Simulation summary

formula  symmetry  method  formation energy [eV per atom]
CuLaBaTe3  #62  HSE  -1.54
AuBa2P  #225  r2SCANh  -1.07
Be16BC7  R3m  r²SCAN  -0.04
Al3Zr3C5  #194  r²SCAN  -0.69